| Crystal | Theory | Remark | Longest Hf-C bond length in the adsorbate [Å] | Largest C-C bond length inside the adsorbate [Å] | d(Hf–Cl) in the adsorbate [Å] | d(Hf–H) in the adsorbate [Å] | d(Hf–N) in the adsorbate [Å] |
|---|---|---|---|---|---|---|---|
| HfH(cyclo[CCHCHCHCH])Cp(NH)Cl adsorbed on Hf/N-terminated HfN(100) | rev-vdW-DF2 | some starts fell apart, so it may be short-lived | 2.55 | 1.45 | 2.76 | 2.06 | 2.05 |